DFT results

Formula, Space group, System, Method, Remark, Result
the reactant complex of the gas-phase protolysis TaI5 + CH3OH → Ta(CH3O)I4 + HI, -, singlet, ωB97X-D3(BJ), -, S − S(separated reactants) at 298 K and 1 bar -151.6 J/(mol K); sum of Hirshfeld atomic charges Σq over the fragment from reactant 1 -0.19 e
"bare Ru(0001) versus methylated amorphous SiO2 (a model of SiOCH), with 2.8 Si-CH3 and 1.4 OH per nm²", -, "initial uptake of (ethylcyclopentadienyl)(pyrrolyl)ruthenium after the inhibitor aniline (100 Pa; a full layer wherever it stays), precursor at 10 Pa", transition-state theory on rev-vdW-DF2//r²SCAN+rVV10 (no better than guessing on published processes), "this method missed its lab check on sticking probabilities; first steps on ideal surfaces, not a film's selectivity; one patch of a glass that a learned potential made; the slab may have a lower form; this approach missed its lab check on selectivity; uptake on Ru(0001) may be too high; uptake on SiOCH is rough", decadic logarithm of the uptake rate ratio r(Ru(0001))/r(SiOCH) at 150 °C 12.8; decadic logarithm of the uptake rate ratio r(Ru(0001))/r(SiOCH) at 250 °C 10.5; decadic logarithm of the uptake rate ratio r(Ru(0001))/r(SiOCH) at 350 °C 9.0
gas-phase reaction SeH(OtBu) → SeH + OtBu, -, -, a collision-limit estimate on ωB97M(2)//PBE0-D3(BJ), not checked against measurements, common logarithm of an upper bound on the high-pressure-limit rate constant in s⁻¹ at 200 °C -7.1; common logarithm of an upper bound on the high-pressure-limit rate constant in s⁻¹ at 300 °C -2.8; common logarithm of an upper bound on the high-pressure-limit rate constant in s⁻¹ at 400 °C 0.2
amorphous InGaZnO4 quenched at 270 K/ps, -, "O atom (bonded to 2 In, 1 Ga and 1 Zn; 3.66 Å from the defect) at interstitial H (charge -1; as a hydroxyl; nearest metals Ga at 2.5 Å, Ga at 2.6 Å, Zn at 2.6 Å, Ga at 2.8 Å and Zn at 2.9 Å)", r2SCAN meta-GGA, "such values missed their lab check; a learned potential made the glass; it may ionize in a larger cell; metals trap two of the electrons, and in HSE06 such forms are almost never as stable as charge +1", ¹⁷O quadrupolar coupling constant C_Q -2.18 MHz; EFG tensor asymmetry 0.88
the reactant complex of the gas-phase ligand exchange CrO2Cl2 + AlH3 → CrH(O)2Cl + AlH2Cl, -, singlet, ωB97X-D3(BJ), -, S − S(separated reactants) at 298 K and 1 bar -121.1 J/(mol K); O–Al distance for the extra bond between the two reactants 2.06 Å; bond order (Mayer) of the additional O···Al bonding interaction between the reactants 0.33; sum of Hirshfeld atomic charges Σq over the fragment from reactant 1 0.20 e
3C-silicon carbide, F-43m, "Si vacancy, 3C polytype, charge -1, spin 3/2, about Td symmetry, nucleus: C with 4 Si at 1.88 to 1.91 Å, 2.96 Å from the atom with the most spin, mean of 12 alike", PBEsol on HSE06 geometries, -, ¹³C Fermi contact term a 4.46 MHz; ¹³C anisotropic hyperfine parameter b (A∥ = a + 2b) 1.33 MHz; spin-up minus spin-down electron count in the atom's Voronoi cell 0.036 electrons
alpha-tantalum, -, "monocrystalline with (111) top facet, current flow in the plane of that facet and normal to [10-1], zero surface specularity", r²SCAN + a Boltzmann size-effect model, not checked against measurements, "ρ(295 K) of a square wire, w = h = 5 nm 22.1 micro-ohm cm; ρ(295 K) of a square wire, w = h = 10 nm 17.8 micro-ohm cm; ρ(295 K) of a square wire, w = h = 20 nm 15.8 micro-ohm cm"
H-loss channel forming GaBr⁻ in DEA to gaseous GaHBr, -, -, PBE0-D3(BJ)//ωB97X-D3(BJ), not checked against measurements, minimum energy thermochemically required for the reaction at 0 K 0.61 eV
aqueous cleavage of the Hf-N bond of Hf(NH2)3-NHHf(NH2)3 (a cluster model of a nitrogen-rich nitride of Hf) by F⁻, -, "with 3 extra explicit water molecules and 1 M etchant, route where the new group first attaches to the metal", ωB97M-V/C-PCM//B3LYP-D4, "this method missed its lab check; the change with temperature is unreliable; the metal has fewer neighbors than in many solids, so may react far more easily than its film; the metal may hold too few waters; ωB97M-V's barriers on metals are below measured ones; forms with a further bridge, which can be much lower, were left out", log10 of the reaction rate per bond in 1/s from the Eyring equation at 80 °C with 1 M etchant 8.5
interstitial H near the Si3N4/GaN interfaces on both polar faces, -, "interface 2: Si3N4 on N-face GaN(000-1), distance into amorphous Si3N4: 2.5 Å, coordination at charge +1: 1 N, at charge -1: 1 Si", HSE06 hybrid DFT, one site in one model, "total spin magnetic moment (q = +1) 0.00 Bohr magnetons; d(H–N), shortest bond of the H atom, q = +1 1.012 Å; q_IAO(H), charge state +1 0.31 e"
tungsten (W), Im-3m, -, r2SCAN meta-GGA, not checked against measurements, bulk ballistic conductance per unit area along [1-1-1] at 300 K 0.834 ×10¹⁵ S/m²
"aqueous reaction Si(NH2)3-N(SiH3)2 + HF2⁻ (Si–N scission, SiN_x cluster model)", -, "3 additional explicit water molecules, 1 M etchant, associative mechanism", ωB97M-V/SMD//B3LYP-D4, "this method missed its lab check; the change with temperature is unreliable; probably overstates the barrier, as another protonated group would leave first; ωB97M-V's Si-N barriers are far below those from measured etch rates", "effective activation Gibbs energy at 80 °C (maximum rise above the lowest preceding minimum, reactants included) 88.3 kJ/mol; log10 of the reaction rate per bond in 1/s from the Eyring equation at 80 °C with 1 M etchant -0.2"
formation of cyclo[C(CHCH2)CHCHCHCH]* and H* from cyclo[C(CH2CH2)CHCHCHCH]* on the Mo(110) facet, -, -, optB88-vdW//rev-vdW-DF2, the same calculation in rev-vdW-DF2 missed its lab check, "ETS − EIS, with the adsorbed reactant as initial state 0.26 eV"
gas-phase electron-impact dissociative ionization SiCl(OH)3 + e⁻ → OH⁺ + SiCl(OH)2 + 2e⁻, -, -, B2GP-PLYP-D3(BJ)//ωB97X-D3(BJ), not checked against measurements, minimum energy thermochemically required for the reaction at 0 K 18.64 eV
the reaction CuCl* → Cu* + Cl* on Al-terminated θ-CuAl2(001) precovered with 6.8 CH3 per nm², -, 1.46 nm² cell, r²SCAN+rVV10//rev-vdW-DF2, "the same calculation in rev-vdW-DF2 missed its lab check on clean surfaces' barriers; the surface itself rearranges; the layer rearranges into a higher form than its reference, and a lower one may exist; an adsorbed state may be short-lived; the saddle has no imaginary mode on a rigid slab", "ETS − EIS, with the adsorbed reactant as initial state 0.44 eV"
an O vacancy near the interface of Al2O3 on Al0.25Ga0.75N(0001), -, "4.7 Å into the amorphous Al2O3 from interface 2, the N face, (000-1), of Al0.25Ga0.75N against Al2O3, at a site bonded to 3 Al", HSE06 hybrid DFT, one site in one model; this method missed its lab check; includes rebonding, "vertical charge transition level above the Al0.25Ga0.75N VBM (charge +1 → 0) 4.22 eV; ionic relaxation energy in charge state 0 after a vertical transition from charge state +1 1.18 eV; vertical charge transition level above the Al0.25Ga0.75N VBM (charge 0 → +1) 0.73 eV; ionic relaxation energy in charge state +1 after a vertical transition from charge state 0 2.32 eV; total mass-weighted displacement, +1/0 5.6 amu^½ Å"